Relaxed structures from a DFT study of interstitial B at the C core of the Frank partial of vacancy type in SiC (P63mc)

They can include metastable forms and reference structures, such as a clean host or a free molecule. Learned potentials proposed many of the starting structures, and made any amorphous part.

The defect in the dipole's cell (BC360Si360, charge +2, net moment 1 μB), relaxed in r2SCAN:
721
Lattice="15.9459 -19.0004 0.0069 16.0182 19.0004 0.1043 0 0 12.3107" pbc="T T T"
Si 17.695 -13.531 0.04
C 17.714 -11.617 0.046
Si 15.939 -10.962 0.029
C 15.942 -9.07 0.033
Si 15.997 -5.93 0.046
Si 12.577 -3.36 0.041
Si 3.536 0.34 0.04
C 3.564 2.276 0.04
Si 21.26 -10.848 0.068
C 21.257 -8.97 0.063
Si 19.477 -8.414 0.055
Si 24.805 -8.024 0.068
C 19.49 -6.532 0.062
Si 21.245 -5.851 0.07
C 16.048 -4.06 0.065
C 21.263 -3.988 0.083
Si 17.81 -3.433 0.082
C 17.883 -1.561 0.113
C 12.701 -1.525 0.082
Si 10.991 -0.902 0.068
Si 16.146 -0.936 0.103
Si 21.364 -0.909 0.132
C 10.938 0.894 0.083
C 16.111 0.929 0.127
Si 14.375 1.546 0.111
C 8.947 2.917 0.118
Si 5.346 3.022 0.083
C 14.278 3.405 0.103
C 19.483 3.421 0.127
Si 10.721 3.769 0.099
Si 21.241 3.985 0.131
Si 16.023 4.056 0.109
C 5.353 4.949 0.073
C 10.679 5.617 0.09
Si 7.104 5.788 0.083
C 21.268 5.844 0.099
C 16.001 5.928 0.098
Si 12.455 6.384 0.091
Si 17.765 6.568 0.1
C 7.124 7.683 0.072
C 12.468 8.259 0.082
C 17.766 8.461 0.086
Si 10.662 8.696 0.078
Si 15.992 9.079 0.084
C 10.668 10.573 0.066
Si 19.535 1.552 0.184
C 7.357 -1.084 0.338
C 21.27 0.919 0.276
Si 9.111 1.094 0.288
C 8.058 -3.532 1.412
C 25.261 0.463 1.355
C 16.764 -16.739 1.545
C 13.227 -14.041 1.53
C 9.73 -11.117 1.522
Si 13.286 -10.833 1.547
C 7.951 -8.42 1.5
Si 11.528 -8.18 1.53
C 11.545 -6.3 1.53
C 6.174 -5.722 1.499
Si 8.011 -5.376 1.474
Si 9.862 -3.088 1.542
C 2.631 -2.897 1.501
Si 4.451 -2.311 1.508
Si 24.233 -1.099 1.538
Si 0.755 0.336 1.516
Si 27.182 0.53 1.504
C 18.602 -14.17 1.584
Si 15.021 -13.483 1.553
Si 20.376 -13.45 1.607
C 15.042 -11.568 1.564
C 20.392 -11.542 1.606
Si 18.598 -10.967 1.589
C 18.601 -9.076 1.589
C 13.277 -8.944 1.55
C 23.93 -8.729 1.607
Si 16.834 -8.448 1.577
Si 22.124 -8.283 1.604
C 16.856 -6.562 1.585
C 22.127 -6.421 1.608
Si 13.361 -5.851 1.559
Si 18.621 -5.927 1.601
Si 23.875 -5.697 1.602
C 18.659 -4.057 1.617
C 13.423 -3.999 1.579
C 23.853 -3.88 1.597
Si 15.204 -3.424 1.603
Si 20.408 -3.396 1.627
Si 25.506 -2.968 1.597
C 29.116 -2.93 1.586
C 15.287 -1.557 1.633
C 10.023 -1.224 1.648
Si 13.562 -0.931 1.625
C 4.427 -0.332 1.586
C 30.879 -0.301 1.594
C 13.528 0.914 1.637
Si 11.782 1.49 1.642
C 6.292 2.403 1.621
C 27.359 2.517 1.588
Si 2.63 2.912 1.569
Si 29.177 3.026 1.615
C 11.652 3.307 1.635
Si 23.869 3.792 1.578
Si 13.397 3.986 1.639
C 8.013 5.252 1.634
C 23.926 5.637 1.593
C 13.36 5.837 1.632
C 18.632 5.929 1.642
Si 25.748 5.988 1.613
Si 9.772 6.117 1.629
Si 15.12 6.536 1.635
Si 20.409 6.499 1.636
C 9.796 7.994 1.619
Si 7.983 8.399 1.612
C 15.121 8.422 1.625
C 20.414 8.381 1.623
Si 23.992 8.693 1.61
Si 13.331 8.947 1.62
Si 18.653 9.068 1.626
C 13.324 10.846 1.609
C 18.643 10.968 1.618
Si 11.517 11.308 1.604
Si 22.201 11.371 1.614
Si 16.86 11.632 1.612
C 11.504 13.221 1.595
C 16.847 13.557 1.604
Si 13.224 14.093 1.593
Si 18.641 14.167 1.607
Si 14.972 16.759 1.591
C 20.498 -1.537 1.662
Si 18.741 -0.933 1.657
C 7.506 -0.808 1.746
C 18.689 0.93 1.708
Si 16.953 1.562 1.669
Si 8.007 3.363 1.658
C 16.885 3.437 1.65
C 22.084 3.357 1.675
Si 18.634 4.054 1.661
C 8.865 -0.112 1.822
Si 22.163 1.514 1.855
Si 6.094 0.494 2.047
Si 7.241 -2.619 2.831
Si 24.475 1.272 2.838
Si 8.866 -7.913 3.045
C 8.872 -6.033 3.022
Si 5.332 -4.97 3.035
C 5.381 -2.991 3.017
C 14.03 -16.69 3.052
Si 15.854 -16.087 3.081
C 15.904 -14.164 3.095
Si 17.695 -13.532 3.118
Si 12.375 -13.306 3.068
C 17.714 -11.618 3.124
C 12.385 -11.396 3.081
Si 15.939 -10.963 3.107
Si 21.258 -10.849 3.147
Si 10.639 -10.597 3.065
C 15.943 -9.071 3.11
C 21.257 -8.97 3.141
C 10.615 -8.712 3.066
Si 14.188 -8.376 3.094
Si 19.477 -8.415 3.132
Si 24.805 -8.024 3.146
C 14.215 -6.499 3.099
C 19.49 -6.532 3.139
C 24.809 -6.157 3.141
Si 15.998 -5.931 3.122
Si 21.245 -5.851 3.147
Si 10.693 -5.625 3.065
Si 26.53 -5.259 3.14
C 16.049 -4.061 3.14
C 10.751 -3.757 3.079
Si 12.587 -3.366 3.12
Si 23 -3.307 3.133
C 26.501 -3.331 3.135
Si 28.163 -2.329 3.12
C 23.161 -1.412 3.107
C 1.663 -0.316 3.066
C 28.058 -0.27 3.071
Si 3.459 0.321 3.109
Si 29.948 0.359 3.125
C 3.553 2.269 3.115
C 24.689 3.089 3.099
Si 26.535 3.318 3.132
C 5.35 4.949 3.144
Si 23.068 6.314 3.141
C 23.073 8.186 3.148
C 10.668 10.572 3.144
Si 14.179 11.556 3.146
C 14.154 13.497 3.135
C 19.543 13.508 3.144
Si 15.932 14.189 3.141
C 15.904 16.119 3.135
Si 17.717 16.754 3.146
C 21.263 -3.988 3.16
Si 17.811 -3.434 3.158
C 17.884 -1.561 3.187
C 12.732 -1.536 3.173
Si 11.039 -0.905 3.178
Si 16.147 -0.937 3.175
Si 21.364 -0.909 3.208
C 11.037 0.892 3.214
C 16.111 0.928 3.197
Si 14.375 1.545 3.181
C 8.959 2.855 3.192
Si 5.339 3.034 3.156
C 14.279 3.404 3.177
C 19.483 3.421 3.204
Si 10.723 3.75 3.179
Si 21.241 3.985 3.208
Si 16.024 4.055 3.185
C 26.596 5.237 3.152
C 10.678 5.604 3.168
Si 7.102 5.79 3.165
C 21.268 5.844 3.178
C 16.001 5.928 3.176
Si 12.455 6.379 3.169
Si 17.765 6.568 3.178
C 7.122 7.683 3.153
C 12.467 8.256 3.16
C 17.765 8.461 3.167
Si 10.662 8.694 3.156
Si 21.319 8.937 3.16
Si 15.991 9.079 3.162
C 21.305 10.827 3.156
C 15.978 10.983 3.152
Si 19.544 11.578 3.152
Si 9.232 1.005 3.305
Si 19.536 1.552 3.259
C 21.271 0.919 3.353
C 8.056 -3.392 4.429
C 25.26 0.463 4.433
Si 8.006 -5.292 4.523
Si 6.12 0.457 4.461
C 16.764 -16.74 4.626
C 13.227 -14.04 4.608
Si 15.021 -13.483 4.63
C 15.042 -11.568 4.641
C 9.729 -11.117 4.601
Si 13.286 -10.833 4.624
C 13.278 -8.943 4.628
C 7.948 -8.421 4.581
Si 11.53 -8.179 4.607
C 11.55 -6.299 4.606
Si 13.365 -5.854 4.637
C 6.188 -5.689 4.573
Si 9.874 -3.081 4.612
C 2.641 -2.89 4.572
Si 4.466 -2.286 4.573
Si 24.232 -1.099 4.616
C 4.394 -0.327 4.647
Si 0.756 0.336 4.607
Si 27.182 0.53 4.582
C 18.601 -14.173 4.662
Si 20.377 -13.46 4.689
C 20.393 -11.548 4.683
Si 18.599 -10.969 4.666
C 18.602 -9.077 4.667
C 23.93 -8.729 4.685
Si 16.834 -8.449 4.654
Si 22.124 -8.282 4.681
C 16.856 -6.563 4.662
C 22.127 -6.42 4.685
Si 18.621 -5.927 4.678
Si 23.875 -5.697 4.679
C 18.659 -4.056 4.694
C 13.431 -4.003 4.657
C 23.852 -3.879 4.674
Si 15.211 -3.426 4.681
Si 20.408 -3.396 4.704
Si 25.506 -2.968 4.674
C 29.115 -2.93 4.666
C 15.307 -1.56 4.712
C 20.499 -1.538 4.739
C 10.022 -1.239 4.731
Si 13.591 -0.93 4.706
Si 18.743 -0.934 4.733
C 30.879 -0.302 4.678
C 13.57 0.916 4.727
Si 11.84 1.5 4.731
Si 16.956 1.562 4.743
C 6.284 2.414 4.703
C 27.358 2.517 4.666
Si 2.631 2.908 4.652
Si 29.176 3.026 4.693
Si 8.01 3.338 4.717
C 11.667 3.312 4.716
C 16.886 3.437 4.726
Si 23.869 3.792 4.656
Si 13.407 3.99 4.716
Si 18.635 4.054 4.738
C 8.016 5.235 4.704
C 23.926 5.637 4.671
C 13.364 5.839 4.709
C 18.633 5.929 4.719
Si 25.747 5.988 4.691
Si 9.771 6.112 4.704
Si 15.122 6.538 4.712
Si 20.409 6.5 4.715
C 9.796 7.991 4.695
Si 7.982 8.4 4.689
C 15.122 8.424 4.703
C 20.414 8.382 4.702
Si 23.99 8.694 4.69
Si 13.331 8.947 4.698
Si 18.655 9.074 4.702
C 13.324 10.845 4.687
C 18.647 10.977 4.693
Si 11.517 11.308 4.682
Si 22.21 11.391 4.689
Si 16.864 11.635 4.689
C 11.504 13.221 4.673
C 16.853 13.561 4.68
Si 13.224 14.093 4.671
Si 18.65 14.178 4.682
Si 14.972 16.759 4.672
C 8.804 -0.231 4.835
C 18.691 0.929 4.783
C 22.083 3.357 4.753
Si 22.162 1.513 4.933
C 7.459 -0.713 5.122
Si 7.231 -2.544 5.896
Si 24.475 1.272 5.917
C 14.03 -16.689 6.13
Si 12.375 -13.305 6.146
Si 10.638 -10.592 6.141
C 10.612 -8.704 6.141
Si 8.862 -7.893 6.113
C 8.865 -5.998 6.079
Si 10.695 -5.622 6.138
Si 5.337 -4.948 6.11
C 5.385 -2.972 6.09
C 28.057 -0.27 6.149
Si 15.854 -16.086 6.159
C 15.903 -14.163 6.172
Si 17.694 -13.532 6.195
C 17.713 -11.618 6.201
C 12.384 -11.394 6.159
Si 15.939 -10.962 6.184
Si 21.259 -10.847 6.22
C 15.943 -9.071 6.188
C 21.257 -8.969 6.217
Si 14.188 -8.376 6.172
Si 19.476 -8.414 6.209
Si 24.805 -8.024 6.223
C 14.216 -6.5 6.179
C 19.49 -6.531 6.217
C 24.809 -6.156 6.218
Si 15.998 -5.931 6.201
Si 21.245 -5.851 6.225
Si 26.529 -5.258 6.218
C 16.051 -4.062 6.22
C 21.262 -3.988 6.238
C 10.76 -3.758 6.151
Si 12.595 -3.367 6.194
Si 17.813 -3.434 6.237
Si 23 -3.306 6.211
C 26.501 -3.331 6.213
Si 28.162 -2.329 6.198
C 12.748 -1.537 6.241
C 23.161 -1.411 6.185
Si 11.06 -0.904 6.241
C 1.701 -0.308 6.152
Si 3.529 0.341 6.193
Si 29.946 0.359 6.205
C 3.563 2.273 6.196
Si 5.353 2.996 6.232
C 24.689 3.089 6.177
Si 26.535 3.318 6.209
C 5.355 4.934 6.223
C 26.596 5.238 6.23
C 10.678 5.606 6.244
Si 7.1 5.786 6.233
Si 23.067 6.315 6.22
Si 12.456 6.381 6.246
C 7.122 7.682 6.225
C 23.072 8.187 6.227
C 12.467 8.257 6.238
C 17.767 8.464 6.243
Si 10.662 8.695 6.232
Si 21.32 8.943 6.236
Si 15.992 9.081 6.239
C 10.668 10.573 6.221
C 21.309 10.838 6.229
C 15.98 10.986 6.229
Si 14.181 11.558 6.223
Si 19.547 11.587 6.229
C 14.158 13.5 6.212
C 19.549 13.517 6.22
Si 15.939 14.193 6.217
C 15.914 16.125 6.212
Si 17.735 16.763 6.223
C 17.893 -1.563 6.266
Si 16.16 -0.938 6.255
Si 21.363 -0.909 6.287
C 11.05 0.893 6.27
C 16.131 0.927 6.279
Si 9.251 1.013 6.338
Si 14.404 1.548 6.261
Si 19.533 1.551 6.338
C 8.96 2.85 6.26
C 14.288 3.407 6.255
C 19.482 3.42 6.282
Si 10.732 3.754 6.251
Si 21.24 3.984 6.286
Si 16.03 4.057 6.263
C 21.268 5.844 6.255
C 16.004 5.93 6.253
Si 17.767 6.571 6.255
C 21.268 0.918 6.431
C 8.064 -3.393 7.495
C 25.26 0.463 7.511
C 6.188 -5.683 7.649
Si 8.006 -5.285 7.593
Si 4.486 -2.277 7.649
C 16.766 -16.738 7.702
C 18.602 -14.17 7.738
C 13.227 -14.039 7.686
Si 15.021 -13.482 7.708
C 15.042 -11.567 7.719
C 9.729 -11.114 7.678
Si 18.598 -10.966 7.743
Si 13.286 -10.832 7.702
C 18.6 -9.075 7.745
C 13.277 -8.943 7.706
C 7.951 -8.409 7.654
Si 16.834 -8.448 7.732
Si 11.528 -8.178 7.684
C 16.855 -6.562 7.741
C 11.546 -6.3 7.682
Si 13.363 -5.854 7.715
C 13.429 -4.004 7.736
Si 9.885 -3.088 7.68
C 2.655 -2.881 7.652
C 29.118 -2.929 7.743
Si 24.232 -1.099 7.694
C 4.46 -0.315 7.745
Si 0.764 0.338 7.678
Si 27.182 0.531 7.66
C 27.359 2.518 7.743
Si 2.632 2.912 7.724
Si 23.869 3.793 7.734
C 23.926 5.637 7.748
C 11.505 13.222 7.75
Si 13.225 14.094 7.748
Si 14.976 16.761 7.748
Si 20.374 -13.446 7.752
C 20.391 -11.539 7.755
C 23.93 -8.728 7.762
Si 22.123 -8.282 7.759
C 22.126 -6.42 7.763
Si 18.62 -5.927 7.757
Si 23.874 -5.697 7.757
C 18.659 -4.056 7.774
C 23.852 -3.879 7.752
Si 15.211 -3.426 7.759
Si 20.408 -3.396 7.783
Si 25.505 -2.968 7.752
C 15.313 -1.561 7.788
C 20.499 -1.538 7.819
C 10.058 -1.246 7.782
Si 13.599 -0.929 7.779
Si 18.743 -0.934 7.814
C 8.858 -0.264 7.814
C 30.884 -0.3 7.753
C 13.585 0.916 7.794
Si 11.86 1.507 7.79
Si 16.957 1.562 7.828
C 6.303 2.418 7.782
Si 29.177 3.027 7.771
C 11.674 3.318 7.788
Si 8.018 3.361 7.784
C 16.886 3.437 7.807
C 22.083 3.357 7.83
Si 13.412 3.994 7.792
Si 18.635 4.054 7.817
C 8.016 5.25 7.772
C 13.367 5.842 7.786
C 18.633 5.929 7.797
Si 25.747 5.99 7.768
Si 9.773 6.119 7.778
Si 15.124 6.54 7.789
Si 20.409 6.501 7.791
C 9.796 7.995 7.771
Si 7.983 8.401 7.763
C 15.122 8.425 7.779
C 20.414 8.385 7.776
Si 23.992 8.7 7.765
Si 13.331 8.949 7.774
Si 18.655 9.076 7.778
C 13.324 10.847 7.763
C 18.649 10.98 7.769
Si 11.517 11.309 7.758
Si 22.21 11.397 7.765
Si 16.866 11.638 7.766
C 16.858 13.565 7.757
Si 18.656 14.184 7.758
C 18.691 0.929 7.866
Si 22.162 1.513 8.011
C 7.554 -0.715 8.175
Si 6.144 0.503 8.186
Si 7.251 -2.589 8.971
Si 24.475 1.272 8.994
C 14.031 -16.688 9.207
Si 15.856 -16.085 9.237
C 15.905 -14.162 9.25
Si 12.375 -13.304 9.224
C 12.383 -11.393 9.237
Si 10.637 -10.59 9.219
C 10.61 -8.701 9.219
Si 14.187 -8.375 9.25
Si 8.859 -7.891 9.191
C 8.859 -5.993 9.159
Si 10.693 -5.625 9.215
Si 5.338 -4.956 9.188
C 10.751 -3.767 9.229
C 5.399 -2.973 9.168
C 1.693 -0.309 9.228
C 28.059 -0.269 9.226
Si 17.696 -13.53 9.273
C 17.715 -11.617 9.279
Si 15.939 -10.962 9.262
Si 21.258 -10.847 9.299
C 15.942 -9.07 9.266
C 21.256 -8.97 9.295
Si 19.476 -8.414 9.287
Si 24.805 -8.024 9.3
C 14.213 -6.498 9.258
C 19.49 -6.531 9.295
C 24.809 -6.157 9.296
Si 15.997 -5.93 9.28
Si 21.245 -5.851 9.303
Si 26.53 -5.258 9.295
C 16.048 -4.061 9.3
C 21.262 -3.988 9.316
Si 12.589 -3.365 9.271
Si 17.811 -3.434 9.316
Si 23 -3.306 9.289
C 26.502 -3.331 9.29
Si 28.164 -2.328 9.275
C 17.887 -1.562 9.347
C 12.754 -1.537 9.309
C 23.161 -1.412 9.263
Si 11.069 -0.901 9.308
Si 16.151 -0.938 9.337
Si 3.501 0.333 9.272
Si 29.95 0.36 9.281
C 11.08 0.899 9.311
Si 14.385 1.546 9.348
C 3.563 2.28 9.272
C 8.978 2.91 9.316
Si 5.337 3.074 9.293
C 24.689 3.089 9.254
Si 26.535 3.318 9.287
C 14.281 3.406 9.337
Si 10.741 3.774 9.322
Si 16.025 4.056 9.343
C 5.347 4.974 9.29
C 26.595 5.238 9.307
C 10.685 5.62 9.319
Si 7.105 5.797 9.308
C 21.268 5.844 9.332
C 16.002 5.929 9.331
Si 23.068 6.316 9.295
Si 12.459 6.386 9.323
Si 17.765 6.569 9.332
C 7.124 7.687 9.303
C 23.072 8.188 9.301
C 12.469 8.26 9.315
C 17.766 8.462 9.317
Si 10.663 8.697 9.309
Si 21.32 8.941 9.311
Si 15.992 9.081 9.316
C 10.668 10.574 9.299
C 21.308 10.835 9.303
C 15.979 10.986 9.305
Si 14.18 11.558 9.3
Si 19.547 11.584 9.306
C 14.158 13.5 9.289
C 19.55 13.517 9.299
Si 15.938 14.194 9.293
C 15.915 16.125 9.288
Si 17.736 16.761 9.3
Si 21.364 -0.909 9.366
C 16.118 0.928 9.363
Si 9.293 1.097 9.35
Si 19.535 1.552 9.418
C 19.483 3.421 9.361
Si 21.241 3.985 9.364
C 21.27 0.919 9.51
C 8.033 -3.372 10.615
C 25.26 0.463 10.588
Si 6.168 0.618 10.622
C 7.948 -8.418 10.729
C 6.178 -5.7 10.73
Si 7.996 -5.3 10.68
C 2.653 -2.884 10.729
Si 4.488 -2.297 10.733
B 8.865 -0.282 10.736
Si 27.182 0.531 10.737
C 16.767 -16.738 10.78
C 18.604 -14.169 10.817
C 13.227 -14.039 10.763
Si 15.021 -13.482 10.785
Si 20.378 -13.449 10.843
C 15.042 -11.567 10.796
C 20.393 -11.541 10.838
C 9.729 -11.115 10.755
Si 18.599 -10.967 10.822
Si 13.286 -10.832 10.779
C 18.601 -9.076 10.822
C 13.276 -8.942 10.783
C 23.93 -8.728 10.84
Si 16.834 -8.448 10.81
Si 22.124 -8.283 10.837
Si 11.528 -8.177 10.763
C 16.855 -6.562 10.819
C 22.127 -6.42 10.841
C 11.544 -6.297 10.763
Si 13.36 -5.851 10.794
Si 18.62 -5.927 10.834
Si 23.875 -5.697 10.835
C 13.422 -3.999 10.817
C 23.853 -3.88 10.83
Si 15.205 -3.424 10.839
Si 9.88 -3.105 10.765
Si 25.506 -2.968 10.83
C 29.118 -2.929 10.82
C 10.06 -1.289 10.81
Si 24.233 -1.099 10.772
C 4.473 -0.313 10.828
C 30.885 -0.3 10.831
Si 0.764 0.338 10.761
C 6.274 2.51 10.843
C 27.359 2.518 10.82
Si 2.634 2.913 10.807
Si 29.177 3.027 10.848
Si 23.869 3.793 10.811
C 23.926 5.637 10.825
Si 25.748 5.989 10.846
C 9.797 7.998 10.849
Si 7.983 8.401 10.843
Si 23.991 8.695 10.841
C 13.324 10.847 10.841
C 18.644 10.97 10.842
Si 11.517 11.309 10.836
Si 22.207 11.383 10.842
Si 16.863 11.635 10.842
C 11.505 13.222 10.828
C 16.853 13.563 10.833
Si 13.226 14.094 10.825
Si 18.649 14.176 10.836
Si 14.976 16.76 10.825
C 18.659 -4.056 10.852
Si 20.408 -3.396 10.861
C 15.296 -1.558 10.871
C 20.498 -1.537 10.897
Si 13.574 -0.929 10.864
Si 18.741 -0.934 10.892
C 13.543 0.917 10.886
C 18.689 0.929 10.944
Si 11.803 1.501 10.879
Si 16.953 1.562 10.907
C 11.655 3.317 10.872
Si 8.02 3.371 10.864
C 16.884 3.437 10.885
C 22.084 3.357 10.908
Si 13.401 3.99 10.873
Si 18.634 4.054 10.895
C 8.02 5.256 10.852
C 13.362 5.84 10.865
C 18.632 5.929 10.874
Si 9.775 6.123 10.857
Si 15.121 6.538 10.867
Si 20.409 6.5 10.868
C 15.122 8.424 10.857
C 20.413 8.382 10.852
Si 13.331 8.949 10.853
Si 18.653 9.07 10.853
Si 22.163 1.514 11.089
C 7.667 -0.103 11.66
Si 24.475 1.272 12.072
C 8.862 -6.018 12.235
Si 7.165 -2.869 12.204
C 14.03 -16.689 12.284
Si 15.854 -16.085 12.313
C 15.904 -14.163 12.327
Si 12.375 -13.305 12.301
C 12.384 -11.395 12.314
Si 10.639 -10.594 12.297
C 10.613 -8.708 12.297
Si 14.187 -8.375 12.327
Si 8.862 -7.906 12.265
C 14.213 -6.498 12.334
Si 10.688 -5.627 12.3
Si 5.29 -5.026 12.274
C 10.742 -3.762 12.32
C 5.311 -3.085 12.262
C 23.161 -1.411 12.34
C 1.705 -0.308 12.301
C 28.057 -0.27 12.303
C 24.689 3.089 12.332
C 24.809 -6.157 12.374
Si 26.53 -5.258 12.373
Si 23 -3.307 12.367
C 26.501 -3.331 12.367
Si 28.163 -2.329 12.352
Si 29.946 0.359 12.357
Si 26.536 3.318 12.364
C 26.596 5.238 12.385
Si 23.068 6.314 12.374
C 23.072 8.186 12.379
Si 21.318 8.935 12.389
C 21.303 10.826 12.382
C 15.979 10.984 12.383
Si 14.18 11.557 12.378
Si 19.531 11.562 12.384
C 14.157 13.499 12.367
C 19.515 13.478 12.378
Si 15.937 14.192 12.372
C 15.914 16.124 12.365
Si 17.733 16.763 12.377
